When a 2D sheet of Sn2PbGe3Se6 is calculated with HSE06 (remark: doubtful: it includes the strain energy of another functional's geometry), the ΔE_mix vs. isostructural 2D SnGeSe2 and 2D PbGeSe2 is -0.375 meV atom⁻¹.